Calculated properties

1. SnPbO3 (Amm2, No. 38): LDA hole effective mass (harmonic mean over directions) 0.885 m0